Simulation summary

formula & symmetry & case & theory & result & experimental value \\
\hline
manganese phosphorus triselenide (MnPSe$_3$) & - & 2D sheet & LDA (VWN) & near-Fermi-level density of states (DOS, window half-width ≈ 0.2 eV) 0.664 states/eV per atom; spin polarisation near the Fermi level -60.14 %; max. atomic spin moment m$_s$ 1.738 Bohr magnetons & - \\
β-cobalt aluminide & - & -0.5% biaxial strain in the (110) plane & DFT-PBE & density ρ 6.195 g/cc; mean NN distance 2.458 Å; d$_{min}$(Al–first shell) 2.458 Å; longest Al bond length in the first coordination shell 2.470 Å; strain perpendicular to the (110) plane 0.269 % & unstrained CoAl (Pm-3m): density 6.04 g/cm³ \\
Li2CrSe2 & P-4m2 & - & DFT-PBEsol & density ρ 3.639 g/cc; mean NN distance 2.524 Å; a 4.134 Å; c 5.975 Å; mean distance d$_{avg}$ of the 4 nearest atoms from the Cr site 2.505 Å & - \\
Hf1 O6 Sr2 Ti1 & Amm2 & -0.75% biaxial strain in the (001) plane & MACE-MPA-0 (machine-learned potential) & volume 13 Å³ per atom & - \\